Calculations on the recoil ejection of SiCl from the surface of clean Si(100)-p(2×2) buckled-dimer surface after addition of 1.7 Cl atoms per nm² (outward momentum normal to the surface imparted to the entire SiCl moiety, attached via 3 Si–Si bonds with its Si lying 1.93 Å beneath the topmost atom, 1.18 nm² simulation cell, 0 K) with DFT-r2SCAN yield a mean length of its Si-Si bonds to the surface (before the kick) of 2.38 Å, a Si-Cl bond length within the group (before the kick) of 2.07 Å and a net charge of the group from Bader analysis before the impulse of 0.00 e.